PBE run on SnGe4STe4 (Cm, No. 8), neutral vacancy on the Ge sublattice (next to 3 Te), relative to the pure elements, supercell of 30 atoms finished: defect formation energy = 0.41 eV
MS2 run on ZnHgSSe (R3m, No. 160), neutral vacancy on the S sublattice, relative to the pure elements, supercell of 28 atoms (remark: doubtful: it includes the strain energy of another functional's geometry) finished: defect formation energy = 1.82 eV
PBEsol run on Zn2MgO3 (P3m1, No. 156), neutral vacancy on the O sublattice (site 2 of 6), relative to the pure elements, supercell of 36 atoms finished: defect formation energy = 4.40 eV
r2SCAN run on WMo2Si6 (C222), neutral Mo vacancy, 36-atom cell, from the pure elements finished: defect formation energy = 3.12 eV
PBE run on InAgAu3 (P3m1, No. 156), neutral vacancy on the Ag sublattice, relative to the pure elements, supercell of 30 atoms (remark: doubtful: it includes the strain energy of another functional's geometry) finished: defect formation energy = 0.38 eV
PBE run on PtSeTe (P3m1), neutral Te-on-Pt antisite, 27-atom cell, from the pure elements finished: defect formation energy = 1.66 eV
PBE run on GaInSc2O6 (P-3m1, No. 164), neutral interstitial Ga, relative to the pure elements, supercell of 30 atoms (remark: doubtful) finished: defect formation energy = 1.29 eV
PET-OMat-S (machine-learned potential) run on NbVC2 (P-6m2, No. 187), neutral Nb antisite on the vanadium site, relative to the pure elements, supercell of 36 atoms finished: defect formation energy = 0.19 eV